Simulation summary

crystal & system & functional & remark & shortest distance from the molecule's As to the surface's Cl [Å] \\
\hline
Si0.5Ge0.5(100)-(2×1), with one Cl on each dimer atom & AsH3 adsorbed, 1.22 nm² cell & r2SCAN+rVV10 & one random arrangement of the alloy & 3.63 \\